Within r²SCAN, Rh$_{2}$CuAl$_{8}$ (No. 12) is found to have a Rh 4d electron count per atom (filled states) of 8.5, a DOS-weighted average of E − E$_{F}$ over occupied Rh 4d states of -3.21 eV, a Cu 3d electron count per atom (filled states) of 9.7, a DOS-weighted average of E − E$_{F}$ over occupied Cu 3d states of -3.70 eV, an Al 3p electron count per atom (filled states) of 2.1 and a DOS-weighted average of E − E$_{F}$ over occupied Al 3p states of -4.02 eV.